Relaxed structures from a DFT study of Zr on Si's site near the interface of Hf0.5Zr0.5O2/SiO2 on Si(001)

They can include metastable forms and reference structures, such as a clean host or a free molecule. Learned potentials proposed many of the starting structures, and made any amorphous part.

A periodic cell (H4Hf17O130Si121Zr17), relaxed in r2SCAN:
289
Lattice="10.8885 0 0 0 10.8885 0 1.0861 -0.355 38.0228" pbc="T T T"
O 2.861 2.715 0.183
O 8.292 8.115 0.217
Si 9.449 9.255 0.244
Si 4.022 3.862 0.316
Si 1.974 7.118 0.34
Si 4.129 9.414 0.446
Si 1.607 1.707 0.454
Si 7.218 6.949 0.582
Si 7.508 1.902 0.717
Si 9.214 3.622 0.69
Si 0.238 8.189 1.567
Si 8.489 0.036 1.713
Si 2.854 0.063 1.665
Si 2.991 5.499 1.686
Si 5.657 2.856 1.762
Si 5.635 8.201 1.776
Si 0.128 2.762 1.892
Si 8.346 5.415 1.902
Si 4.276 1.404 3.036
Si 1.533 9.558 3.035
Si 1.571 4.183 3.087
Si 4.315 6.816 3.135
Si 9.812 6.838 3.059
Si 7.044 9.591 3.065
Si 9.786 1.298 3.218
Si 6.93 4.155 3.247
Si 5.643 0.043 4.417
Si 2.93 2.771 4.416
Si 2.907 8.204 4.415
Si 8.409 8.201 4.41
Si 0.258 -0.029 4.532
Si 8.354 2.717 4.478
Si 0.234 5.508 4.478
Si 5.625 5.516 4.581
Si 1.604 1.402 5.823
Si 6.988 1.377 5.822
Si 4.253 4.106 5.844
Si 9.738 4.111 5.805
Si 1.578 6.862 5.825
Si 7.052 6.875 5.842
Si 9.739 9.523 5.838
Si 4.287 9.56 5.79
Si 2.953 0.04 7.185
Si 8.366 0.018 7.158
Si 5.64 2.749 7.172
Si 0.213 2.752 7.171
Si 2.914 5.492 7.18
Si 8.389 5.471 7.187
Si 0.207 8.176 7.199
Si 5.66 8.221 7.18
Si 9.718 1.384 8.516
Si 1.561 4.136 8.532
Si 7.001 4.103 8.53
Si 4.298 6.831 8.532
Si 1.572 9.549 8.53
Si 7.027 9.572 8.546
Si 4.315 1.399 8.555
Si 9.741 6.825 8.568
Si 5.692 0.048 9.906
Si 11.058 -0.003 9.864
Si 8.346 2.728 9.888
Si 2.955 2.802 9.871
Si 5.651 5.464 9.898
Si 11.093 5.462 9.921
Si 2.95 8.2 9.891
Si 8.367 8.195 9.913
Si 1.563 1.397 11.109
Si 9.682 4.102 11.233
Si 4.352 9.555 11.232
Si 7.025 1.381 11.324
Si 4.318 4.122 11.307
Si 1.581 6.84 11.251
Si 6.99 6.834 11.26
Si 9.705 9.555 11.302
Si 2.966 0.102 12.438
Si 11.059 2.671 12.467
Si 2.961 5.531 12.636
Si 8.337 5.477 12.613
Si 11.107 8.191 12.616
Si 8.327 -0.021 12.731
Si 5.676 2.746 12.697
Si 5.678 8.201 12.664
Si 1.528 4.056 13.744
Si 1.666 9.624 13.783
Si 4.279 1.323 13.968
Si 9.784 1.34 13.963
Si 9.731 6.83 13.969
Si 7.01 4.138 14.069
Si 4.25 6.936 14.076
Si 6.996 9.5 14.19
Si 2.622 2.528 15.096
Si 10.94 5.199 15.108
Si 0.555 0.198 15.203
Si 8.728 2.985 15.222
Si 5.841 5.784 15.344
Si 3.273 8.782 15.257
Si 5.089 10.412 15.283
Si 8.232 7.862 15.488
O 1.564 1.407 15.648
O 9.848 4.097 15.716
O 7.05 6.783 15.802
H 0.85 5.827 16.184
O 3.062 3.344 16.431
O 8.172 2.205 16.547
O 11.196 10.258 16.601
H 5.364 -0.042 16.683
O 5.085 5.436 16.746
O 2.476 8.645 16.717
O 8.905 8.124 16.971
Si 1.277 9.363 17.569
O 6.471 3.593 17.905
Si 7.845 2.745 18.038
Si 2.583 3.39 17.977
O 10.018 5.926 17.983
O 1.056 3.981 18.081
Si 5.293 4.675 18.148
Si 9.772 7.515 18.21
O 11.211 8.254 18.26
O 9.214 3.49 18.535
O 2.672 1.904 18.584
Si 10.495 4.513 18.647
O 3.813 4.221 18.665
O 1.973 10.26 18.721
O 7.413 1.538 18.994
O 5.915 5.606 19.317
Si 2.07 0.766 19.545
O 8.971 7.732 19.633
O 11.453 1.277 19.904
O 6.645 10.09 19.977
O 10.739 4.787 20.214
Si 7.518 0.558 20.261
O 9.116 0.265 20.414
Si 6.367 5.221 20.827
O 2.937 0.593 20.891
Si 10.373 1.032 21.054
O 7.822 4.58 21.083
Si 9.183 8.009 21.223
Hf 5.987 8.821 21.314
O 5.291 4.165 21.465
O 6.353 6.692 21.532
O 10.378 8.966 21.527
O 7.081 1.211 21.663
O 3.261 5.752 21.692
Zr 9.726 4.481 21.824
O 10.017 2.418 21.89
O 4.142 8.234 21.935
O 7.85 8.61 22.048
O 9.328 6.62 22.102
O 2.856 3.142 22.196
Si 3.897 4.362 22.229
O 1.541 7.674 22.153
O 11.006 0.282 22.347
Si 3.007 7.174 22.401
O 5.381 10.288 22.58
Hf 3.152 1.037 22.807
Zr 0.667 9.215 23.117
O 11.302 4.797 23.164
O 2.553 9.961 23.288
Zr 7.578 6.642 23.369
Hf 6.579 0.853 23.551
O 4.903 1.957 23.592
O 1.585 1.808 23.754
O 3.841 4.594 23.888
O 6.454 5.012 23.855
Hf 10.425 1.542 23.959
O 8.406 1.971 24.015
O 8.852 4.859 23.95
O 3.316 7.19 24.074
O 5.863 7.6 24.11
Zr 4.419 9.188 24.136
Hf 1.847 3.818 24.196
O 11.451 7.801 24.681
Zr 10.414 5.989 24.793
O 10.598 10.617 24.755
O 8.711 7.43 24.857
O 6.256 10.137 24.882
Hf 5.031 5.919 25.037
O 3.715 0.32 25.053
Zr 7.502 3.605 25.052
O 10.984 3.08 25.279
O 1.386 5.455 25.506
O 6.577 1.667 25.56
Zr 4.543 2.188 25.768
O 2.699 3.004 25.938
O 5.569 4.011 25.978
Hf 2.114 7.312 26.035
O 3.681 8.754 26.055
O 6.702 6.224 26.385
O 3.734 6.058 26.549
O 8.627 9.686 26.594
O 9.78 5.96 26.68
Hf 10.514 10.431 26.804
Zr 6.815 10.584 26.778
O 1.444 0.776 26.86
Hf 8.293 7.527 26.862
O 1.224 9.089 26.889
Zr 3.005 10.463 26.926
O 7.984 3.706 26.958
O 9.929 1.456 27.067
Hf 0.924 2.717 27.178
O 4.722 0.819 27.36
O 6.474 8.75 27.58
Zr 6.483 4.851 27.968
O 1.814 6.843 28.103
O 7.294 1.065 28.206
O 9.922 7.847 28.17
O 10.385 3.885 28.255
Hf 8.866 2.467 28.422
O 2.235 3.766 28.373
O 4.891 3.599 28.511
Zr 3.322 5.473 28.516
O 8.027 6.068 28.636
Hf 9.941 5.811 28.877
O 5.187 6.339 28.863
O 2.731 9.713 28.877
O 10.64 10.295 28.885
Zr 11.681 8.517 29.032
Zr 5.624 1.802 29.271
O 0.979 1.858 29.393
Hf 5.64 8.294 29.39
O 7.287 3.335 29.494
O 5.382 10.426 29.728
O 3.725 1.474 29.864
O 9.31 1.736 30.271
Hf 2.414 2.955 30.257
O 10.972 7.013 30.34
O 2.871 5.147 30.433
O 7.198 8.046 30.409
Zr 10.994 0.527 30.635
Hf 3.543 10.337 30.557
O 9.56 4.596 30.785
O 4.208 8.377 30.822
O 1.017 9.379 30.973
O 5.848 2.348 31.36
Zr 7.962 2.894 31.526
O 2.118 0.918 31.631
O 1.063 3.682 31.713
Si 10.548 4.449 32.033
Si 7.5 8.314 31.972
O 8.832 9.238 31.967
O 3.578 3.441 32.083
Hf 11.383 7.856 32.206
O 7.181 4.445 32.406
O 2.38 7.25 32.421
Zr 2.441 5.193 32.488
O 10.552 0.627 32.561
O 7.838 1.275 32.629
Si 4.851 2.616 32.631
O 7.907 6.899 32.634
O 11.164 5.794 32.714
O 3.242 9.857 32.707
O 6.22 8.92 32.768
O 5.294 6.275 32.876
Hf 4.369 8.08 32.97
Si 2.804 0.484 33.068
O 4.271 1.178 33.104
O 9.793 3.492 33.142
Si 6.825 5.792 33.175
Zr 8.954 -0.169 33.317
O 10.646 8.857 33.896
O 5.382 3.361 33.978
O 1.977 0.685 34.417
O 2.737 5.279 34.424
Si 9.984 3.211 34.783
O 7.219 5.666 34.752
O 3.694 7.706 34.831
O 7.99 -0.314 35.079
O 8.884 2.079 35.114
O 11.525 2.768 35.173
O 1.111 7.173 35.257
Si 2.635 6.603 35.366
O 9.355 7.195 35.435
Si 10.695 8.107 35.351
O 3.45 2.54 35.475
Si 5.072 2.817 35.488
O 9.566 4.598 35.49
O 6.141 1.583 35.628
Si 1.974 1.856 35.553
Si 8.517 5.838 35.693
Si 7.697 1.1 35.761
O 10.821 9.115 36.644
O 5.414 3.819 36.736
O 2.743 6.1 36.911
O 1.888 1.179 37.028
O 7.919 5.852 37.199
O 8.037 1.015 37.312
H 5.872 9.648 37.273
H 10.759 3.653 37.363
O 4.12 7.943 37.975

A periodic cell (H4Hf17O130Si121Zr17), relaxed in r2SCAN:
289
Lattice="10.8885 0 0 0 10.8885 0 1.0861 -0.355 38.0228" pbc="T T T"
O 2.857 2.778 0.155
O 8.278 8.143 0.207
Si 4.01 3.931 0.31
Si 9.427 9.293 0.251
Si 1.603 1.768 0.425
Si 1.995 7.097 0.388
Si 4.102 9.431 0.439
Si 7.173 6.996 0.53
Si 7.498 1.897 0.726
Si 9.188 3.636 0.665
Si 0.225 8.199 1.544
Si 2.833 0.101 1.637
Si 8.487 0.055 1.745
Si 5.645 2.882 1.734
Si 8.306 5.443 1.843
Si 3.01 5.52 1.753
Si 5.62 8.236 1.773
Si 0.116 2.799 1.873
Si 4.261 1.432 3.014
Si 9.784 6.854 3.025
Si 1.522 9.579 3.01
Si 1.557 4.2 3.1
Si 7.03 9.613 3.073
Si 9.794 1.332 3.218
Si 6.924 4.179 3.221
Si 4.332 6.851 3.162
Si 5.627 0.074 4.408
Si 2.921 2.786 4.414
Si 2.901 8.238 4.409
Si 8.4 8.215 4.4
Si 0.262 -0.009 4.522
Si 8.35 2.748 4.464
Si 0.209 5.536 4.463
Si 5.638 5.533 4.585
Si 1.604 1.416 5.822
Si 6.982 1.405 5.807
Si 4.249 4.126 5.835
Si 9.731 4.135 5.8
Si 1.565 6.888 5.808
Si 7.058 6.893 5.845
Si 9.735 9.544 5.823
Si 4.28 9.589 5.786
Si 8.361 0.04 7.141
Si 2.951 0.061 7.189
Si 0.21 2.772 7.161
Si 5.637 2.772 7.165
Si 2.906 5.515 7.163
Si 8.39 5.492 7.191
Si 5.657 8.243 7.17
Si 11.091 8.2 7.19
Si 9.715 1.402 8.504
Si 6.999 4.122 8.526
Si 1.56 4.156 8.52
Si 4.293 6.85 8.519
Si 1.569 9.568 8.525
Si 7.027 9.592 8.535
Si 4.316 1.42 8.551
Si 9.744 6.846 8.565
Si 11.055 0.017 9.855
Si 5.694 0.067 9.899
Si 8.346 2.745 9.88
Si 2.955 2.823 9.862
Si 5.647 5.485 9.888
Si 11.096 5.481 9.914
Si 2.949 8.217 9.883
Si 8.366 8.215 9.904
Si 1.563 1.416 11.098
Si 9.684 4.119 11.224
Si 1.584 6.857 11.246
Si 6.99 6.852 11.25
Si 4.354 9.571 11.222
Si 7.028 1.397 11.318
Si 4.318 4.141 11.3
Si 9.705 9.573 11.294
Si 2.966 0.118 12.426
Si 11.062 2.688 12.46
Si 2.964 5.548 12.631
Si 8.338 5.493 12.603
Si 11.109 8.208 12.607
Si 8.329 -0.004 12.725
Si 5.678 2.764 12.687
Si 5.681 8.218 12.656
Si 1.532 4.071 13.738
Si 1.671 9.639 13.773
Si 4.282 1.338 13.955
Si 9.79 1.354 13.957
Si 9.734 6.845 13.958
Si 7.016 4.152 14.06
Si 4.257 6.949 14.068
Si 7.002 9.515 14.184
Si 2.629 2.542 15.087
Si 10.943 5.213 15.099
Si 0.562 0.212 15.196
Si 8.734 2.997 15.217
Si 3.281 8.797 15.243
Si 5.849 5.796 15.336
Si 5.093 10.429 15.271
Si 8.239 7.875 15.481
O 1.569 1.422 15.641
O 9.851 4.113 15.709
O 7.056 6.798 15.796
H 0.852 5.845 16.173
O 3.079 3.352 16.422
O 8.181 2.214 16.542
O 11.206 10.271 16.595
H 5.364 -0.023 16.672
O 5.099 5.44 16.738
O 2.487 8.656 16.703
O 8.917 8.133 16.963
Si 1.29 9.374 17.558
O 6.481 3.593 17.903
Si 7.858 2.75 18.035
Si 2.598 3.398 17.967
O 10.031 5.934 17.976
O 1.07 3.989 18.064
Si 5.307 4.68 18.14
Si 9.788 7.524 18.2
O 11.227 8.262 18.247
O 9.229 3.498 18.526
O 2.686 1.914 18.577
Si 10.51 4.521 18.635
O 3.825 4.231 18.657
O 1.991 10.268 18.709
O 7.436 1.545 18.998
O 5.935 5.614 19.305
Si 2.089 0.771 19.535
O 8.996 7.744 19.627
O 0.584 1.277 19.901
O 6.662 10.098 19.981
O 10.764 4.789 20.201
Si 7.537 0.565 20.266
O 9.135 0.265 20.416
Si 6.396 5.226 20.811
O 2.962 0.595 20.878
Si 10.393 1.032 21.052
O 7.85 4.583 21.063
Si 9.219 8.017 21.215
Hf 6.016 8.823 21.318
O 5.318 4.17 21.447
O 6.389 6.698 21.514
O 10.417 8.969 21.523
O 7.104 1.215 21.67
O 3.288 5.756 21.675
Zr 9.751 4.481 21.81
O 10.04 2.42 21.885
O 4.165 8.241 21.905
O 7.887 8.614 22.042
O 9.367 6.623 22.09
O 2.888 3.139 22.174
Si 3.922 4.364 22.206
O 1.569 7.674 22.158
O 11.029 0.283 22.345
Si 3.039 7.179 22.385
O 5.409 10.292 22.588
Hf 3.187 1.042 22.791
O 11.334 4.788 23.149
Zr 0.704 9.224 23.116
O 2.593 9.97 23.285
Zr 7.614 6.651 23.353
Hf 6.605 0.851 23.561
O 4.928 1.953 23.601
O 1.62 1.806 23.741
O 6.49 5.019 23.823
O 3.867 4.593 23.865
O 8.888 4.87 23.937
Hf 10.458 1.543 23.956
O 8.437 1.964 24.015
O 3.36 7.193 24.059
O 5.896 7.617 24.071
Zr 4.451 9.197 24.142
Hf 1.879 3.815 24.188
O 11.503 7.823 24.687
Zr 10.462 6.013 24.753
O 8.76 7.458 24.823
O 10.649 10.627 24.766
O 6.276 10.139 24.902
Zr 7.545 3.609 25.033
Hf 5.059 5.925 24.995
O 3.742 0.318 25.083
O 11.017 3.066 25.278
O 1.426 5.461 25.477
O 6.607 1.665 25.568
Zr 4.57 2.2 25.782
O 2.726 3.006 25.931
O 5.616 4.023 25.934
Hf 2.171 7.304 26.031
O 3.735 8.745 26.061
O 6.737 6.255 26.326
O 3.789 6.028 26.533
O 9.83 5.97 26.634
O 8.651 9.726 26.571
Hf 8.329 7.558 26.825
Hf 10.552 10.422 26.813
Zr 6.843 10.61 26.793
O 1.486 0.77 26.898
O 8.023 3.706 26.938
O 1.288 9.098 26.9
Zr 3.048 10.453 26.941
O 9.962 1.45 27.101
Hf 0.944 2.707 27.181
O 4.748 0.837 27.379
O 6.543 8.759 27.605
Zr 6.515 4.885 27.892
O 1.889 6.834 28.073
O 9.972 7.886 28.096
O 7.313 1.103 28.225
O 10.409 3.892 28.256
O 4.921 3.593 28.421
O 2.26 3.737 28.374
Hf 8.899 2.468 28.455
Zr 3.356 5.439 28.518
O 8.058 6.104 28.554
Hf 9.985 5.833 28.797
O 5.21 6.358 28.865
O 2.807 9.666 28.917
O 10.642 10.294 28.897
Zr 0.848 8.487 29.029
Zr 5.629 1.847 29.251
O 0.942 1.872 29.408
O 7.303 3.448 29.437
Hf 5.736 8.272 29.414
O 5.424 10.431 29.696
O 3.748 1.475 29.91
O 11.078 6.913 30.197
Hf 2.39 2.945 30.279
O 9.24 1.81 30.354
O 2.942 5.067 30.435
O 7.312 7.89 30.391
Zr 10.967 0.481 30.62
Hf 3.622 10.333 30.571
O 9.56 4.655 30.815
O 0.977 9.334 30.945
O 4.408 8.433 30.956
O 5.811 2.559 31.297
Zr 7.9 3.313 31.453
O 2.073 0.866 31.648
O 1.059 3.677 31.715
Si 7.645 8.302 31.91
Si 10.586 4.484 32.046
O 7.322 9.865 32.078
O 3.49 3.347 32.173
O 7.071 4.992 32.155
O 9.162 7.936 32.229
Hf 11.169 7.852 32.195
O 2.387 7.217 32.342
O 10.264 0.217 32.442
Si 4.855 2.623 32.621
Zr 2.521 5.174 32.554
O 11.213 5.81 32.711
O 7.673 1.921 32.812
O 3.269 9.853 32.776
O 6.498 7.573 32.884
O 4.338 1.133 33.034
O 4.702 5.94 33.038
Hf 4.06 7.959 33.029
Zr 8.444 0.2 33.121
Si 2.819 0.498 33.069
O 9.779 3.581 33.164
Si 6.343 5.93 33.216
O 5.415 3.388 33.957
O 11.122 8.682 34.009
O 1.976 0.802 34.382
O 2.436 5.216 34.518
O 7.12 5.792 34.641
Si 9.947 3.339 34.815
O 3.405 7.638 34.892
O 7.873 -0.152 34.985
O 8.861 2.223 35.24
O 11.491 2.863 35.174
O 9.249 7.354 35.328
O 3.447 2.628 35.434
O 9.485 4.75 35.447
Si 10.717 8.089 35.445
Si 1.956 1.963 35.529
Si 5.062 2.916 35.498
Si 2.446 6.476 35.535
Si 8.424 5.987 35.604
O 6.126 1.699 35.729
Si 7.682 1.204 35.814
O 11.815 6.968 35.823
O 5.376 3.944 36.73
O 10.751 9.206 36.66
O 1.887 1.269 36.996
O 2.882 5.938 37.006
O 7.82 5.997 37.111
O 8.051 0.93 37.335
H 10.72 3.657 37.331
H 5.844 9.642 37.253
O 4.097 7.948 37.982

A periodic cell (H4Hf17O130Si121Zr17, charge -1, net moment 1 μB), relaxed in r2SCAN:
289
Lattice="10.8885 0 0 0 10.8885 0 1.0861 -0.355 38.0228" pbc="T T T"
O 2.853 2.774 0.15
O 8.273 8.136 0.202
Si 4.006 3.926 0.321
Si 9.422 9.287 0.262
Si 1.602 1.763 0.435
Si 1.992 7.094 0.402
Si 7.169 6.992 0.542
Si 4.099 9.426 0.457
Si 7.494 1.894 0.746
Si 9.182 3.628 0.685
Si 2.829 0.097 1.649
Si 0.22 8.194 1.555
Si 5.638 2.88 1.747
Si 8.483 0.048 1.755
Si 3.005 5.515 1.764
Si 5.618 8.229 1.787
Si 0.114 2.79 1.885
Si 8.301 5.439 1.856
Si 4.255 1.429 3.028
Si 9.779 6.849 3.038
Si 1.516 9.575 3.021
Si 1.553 4.194 3.112
Si 7.028 9.607 3.087
Si 9.791 1.323 3.231
Si 6.915 4.177 3.234
Si 4.327 6.846 3.176
Si 5.623 0.069 4.415
Si 2.916 2.781 4.424
Si 2.894 8.235 4.413
Si 8.398 8.209 4.41
Si 0.258 -0.016 4.532
Si 8.344 2.743 4.464
Si 0.204 5.531 4.471
Si 5.631 5.53 4.596
Si 1.6 1.411 5.831
Si 6.979 1.402 5.812
Si 4.244 4.12 5.845
Si 9.723 4.128 5.804
Si 1.561 6.884 5.814
Si 9.732 9.537 5.833
Si 4.273 9.584 5.792
Si 7.053 6.889 5.854
Si 8.356 0.036 7.139
Si 2.947 0.055 7.19
Si 5.634 2.765 7.164
Si 11.092 2.767 7.159
Si 2.901 5.511 7.163
Si 8.386 5.485 7.191
Si 5.651 8.239 7.169
Si 11.088 8.193 7.192
Si 9.709 1.398 8.503
Si 6.994 4.116 8.526
Si 1.554 4.152 8.518
Si 4.287 6.847 8.518
Si 1.566 9.561 8.527
Si 7.022 9.588 8.532
Si 4.312 1.415 8.552
Si 9.739 6.84 8.565
Si 11.049 0.013 9.846
Si 5.689 0.06 9.893
Si 8.342 2.741 9.873
Si 2.949 2.819 9.852
Si 5.641 5.48 9.879
Si 11.091 5.475 9.908
Si 2.946 8.212 9.878
Si 8.361 8.211 9.894
Si 1.559 1.411 11.089
Si 9.679 4.113 11.218
Si 6.986 6.847 11.24
Si 1.58 6.851 11.239
Si 4.351 9.563 11.218
Si 7.025 1.392 11.31
Si 4.312 4.135 11.29
Si 9.699 9.569 11.285
Si 2.962 0.113 12.411
Si 11.058 2.682 12.446
Si 2.96 5.542 12.619
Si 8.334 5.489 12.586
Si 5.677 8.21 12.645
Si 11.103 8.205 12.594
Si 8.326 -0.01 12.714
Si 5.672 2.76 12.672
Si 1.527 4.064 13.726
Si 1.666 9.635 13.76
Si 4.276 1.335 13.94
Si 9.786 1.35 13.945
Si 9.727 6.84 13.945
Si 7.011 4.148 14.044
Si 4.252 6.943 14.059
Si 6.999 9.508 14.171
Si 2.624 2.536 15.073
Si 10.935 5.207 15.082
Si 0.559 0.209 15.183
Si 8.728 2.995 15.199
Si 3.277 8.793 15.228
Si 5.847 5.79 15.323
Si 5.087 10.424 15.252
Si 8.235 7.869 15.468
O 1.565 1.417 15.635
O 9.844 4.109 15.702
O 7.052 6.792 15.792
H 0.842 5.838 16.16
O 3.074 3.343 16.414
O 8.171 2.216 16.528
O 11.203 10.27 16.587
H 5.357 -0.03 16.654
O 5.106 5.425 16.732
O 2.485 8.654 16.695
O 8.912 8.124 16.956
Si 1.288 9.372 17.546
O 6.473 3.575 17.921
Si 7.856 2.739 18.025
Si 2.594 3.39 17.957
O 10.031 5.929 17.977
O 1.066 3.98 18.063
Si 5.304 4.671 18.135
Si 9.786 7.519 18.191
O 11.224 8.26 18.238
O 9.225 3.49 18.519
O 2.684 1.908 18.574
Si 10.506 4.512 18.629
O 3.819 4.226 18.65
O 1.986 10.262 18.705
O 7.449 1.522 18.982
O 5.927 5.606 19.305
Si 2.087 0.765 19.532
O 8.997 7.738 19.622
O 0.584 1.271 19.901
O 6.664 10.084 19.974
O 10.755 4.777 20.198
Si 7.54 0.55 20.256
O 9.138 0.25 20.415
Si 6.39 5.215 20.809
O 2.96 0.59 20.876
Si 10.392 1.023 21.051
O 7.844 4.571 21.061
Si 9.215 8.006 21.212
Hf 6.012 8.81 21.311
O 5.313 4.159 21.449
O 6.385 6.683 21.517
O 10.413 8.957 21.526
O 7.107 1.205 21.658
O 3.285 5.745 21.687
Zr 9.746 4.472 21.809
O 10.037 2.411 21.882
O 4.159 8.229 21.899
O 7.883 8.601 22.038
O 9.36 6.611 22.087
O 2.882 3.133 22.178
Si 3.921 4.353 22.215
O 1.564 7.662 22.162
O 11.025 0.275 22.346
Si 3.036 7.171 22.39
O 5.421 10.273 22.58
Hf 3.184 1.036 22.793
O 11.326 4.781 23.149
Zr 0.701 9.217 23.117
O 2.589 9.961 23.275
Zr 7.607 6.642 23.355
Hf 6.611 0.841 23.552
O 4.939 1.944 23.576
O 1.615 1.8 23.744
O 6.481 5.01 23.832
O 3.867 4.577 23.875
O 8.88 4.864 23.939
Hf 10.454 1.538 23.956
O 8.436 1.958 24.01
O 3.356 7.187 24.062
O 5.892 7.608 24.071
Zr 4.446 9.196 24.144
Hf 1.873 3.809 24.192
O 11.496 7.822 24.689
Zr 10.455 6.01 24.753
O 8.753 7.456 24.821
O 10.645 10.623 24.768
O 6.272 10.135 24.901
Zr 7.533 3.599 25.038
Hf 5.054 5.922 25.006
O 3.739 0.313 25.061
O 11.007 3.064 25.278
O 1.419 5.463 25.474
O 6.601 1.664 25.556
Zr 4.55 2.19 25.751
O 2.706 3.012 25.941
O 5.608 4.023 25.958
Hf 2.164 7.305 26.038
O 3.733 8.741 26.064
O 6.728 6.263 26.331
O 3.779 6.029 26.54
O 9.826 5.975 26.635
O 8.642 9.73 26.572
Hf 8.322 7.566 26.824
Hf 10.544 10.421 26.816
Zr 6.821 10.616 26.795
O 1.477 0.772 26.904
O 8.019 3.709 26.94
O 1.281 9.099 26.902
Zr 3.05 10.462 26.937
O 9.956 1.452 27.103
Hf 0.94 2.709 27.182
O 4.765 0.835 27.375
O 6.542 8.761 27.612
Zr 6.508 4.889 27.898
O 1.877 6.833 28.076
O 9.967 7.893 28.095
O 7.313 1.109 28.225
O 10.402 3.897 28.257
O 2.247 3.745 28.381
Hf 8.895 2.471 28.456
O 4.902 3.637 28.471
Zr 3.358 5.441 28.528
O 8.055 6.11 28.556
Hf 9.982 5.839 28.794
O 5.206 6.374 28.868
O 2.799 9.667 28.92
O 10.636 10.298 28.903
Zr 0.844 8.49 29.03
Zr 5.62 1.855 29.236
O 0.936 1.876 29.415
O 7.299 3.452 29.435
Hf 5.735 8.281 29.42
O 5.42 10.435 29.702
O 3.739 1.476 29.899
O 11.069 6.919 30.2
Hf 2.387 2.949 30.279
O 9.235 1.813 30.356
O 2.926 5.079 30.444
O 7.311 7.898 30.399
Zr 10.962 0.485 30.623
Hf 3.617 10.336 30.57
O 9.556 4.654 30.821
O 4.403 8.437 30.961
O 0.97 9.336 30.951
O 5.808 2.558 31.296
Zr 7.893 3.313 31.451
O 2.072 0.868 31.649
O 1.056 3.673 31.722
Si 7.644 8.306 31.919
Si 10.582 4.481 32.051
O 7.325 9.869 32.092
O 3.491 3.352 32.171
O 7.068 4.994 32.158
O 9.159 7.933 32.237
Hf 11.165 7.853 32.2
O 2.382 7.219 32.349
O 10.261 0.225 32.448
Si 4.854 2.625 32.622
Zr 2.517 5.174 32.56
O 11.21 5.809 32.713
O 7.667 1.924 32.813
O 3.265 9.855 32.781
O 6.496 7.575 32.891
O 4.335 1.136 33.034
O 4.7 5.942 33.041
Hf 4.055 7.961 33.033
Zr 8.444 0.209 33.134
Si 2.817 0.5 33.072
O 9.777 3.58 33.172
Si 6.341 5.931 33.221
O 5.411 3.389 33.961
O 11.115 8.681 34.015
O 1.973 0.804 34.384
O 2.438 5.218 34.524
O 7.117 5.791 34.646
Si 9.944 3.335 34.823
O 3.403 7.639 34.896
O 7.869 -0.156 34.996
O 8.862 2.211 35.237
O 11.49 2.861 35.18
O 9.246 7.348 35.331
O 3.445 2.627 35.434
Si 1.955 1.96 35.537
Si 5.059 2.915 35.504
O 9.477 4.743 35.455
Si 2.446 6.477 35.544
Si 10.712 8.087 35.453
Si 8.418 5.983 35.615
O 6.124 1.697 35.727
Si 7.679 1.201 35.826
O 11.812 6.965 35.822
O 5.374 3.941 36.736
O 10.748 9.201 36.668
O 1.888 1.263 37
O 2.88 5.94 37.014
O 7.813 5.995 37.119
O 8.046 0.937 37.346
H 10.707 3.646 37.346
H 5.842 9.637 37.27
O 4.096 7.944 37.99
